Calculated properties

Within r²SCAN, the (001) surface of Ac3BC2N [Cmcm, orthorhombic] is found to have a surface energy of 0.76 J/m².

The (111) surface of Au7Hf2Y [P4/mmm, tetragonal] was studied in r²SCAN, where its work function equals 4.15 eV.